Calculated properties

| crystal | case | method | remark | result |
|---|---|---|---|---|
| adsorbed CH on the Si-terminated (10-12) surface of NbSi2 at a preadsorbed Si coverage of 3.9 atoms nm⁻² | simulation cell of 1.53 nm² in the surface plane | rev-vdW-DF2 | the surface itself rearranges; an adsorbed state may be short-lived; the search may have missed a lower arrangement of the layer | minimum adsorbate–surface C–Si distance 1.82 angstrom; minimum adsorbate–surface C–Nb distance 2.33 angstrom; internal C-H bond length of the adsorbate 1.09 angstrom |
| cyclo[C(CHCH3)CHCHCHCH] adsorbed on Ni-terminated δ-Ni2Si(100) (axes b < a < c) precovered with 15.3 Si per nm² | simulation cell of 1.05 nm² in the surface plane | rev-vdW-DF2 | - | minimum adsorbate–surface C–Si distance 1.98 angstrom; d_max(C-C) within the adsorbate 1.53 angstrom |
| CH3 on the Si-terminated PtSi(011) surface (axes b < a < c) with a precoverage of 5.1 F per nm² | simulation cell of 1.58 nm² in the surface plane | rev-vdW-DF2 | the surface itself rearranges; the layer rearranges into a higher form than its reference, and a lower one may exist | minimum adsorbate–surface C–Si distance 1.87 angstrom; internal C-H bond length of the adsorbate 1.10 angstrom |
| Ni(EtCp)2 adsorbed on Ni/Si-terminated NiSi(111) precovered with 2.6 H per nm² | simulation cell of 1.54 nm² in the surface plane | rev-vdW-DF2 | - | minimum adsorbate–surface C–Si distance 1.96 angstrom; d_max(C-C) within the adsorbate 1.55 angstrom; longest Ni-C bond length in the adsorbate 2.15 angstrom |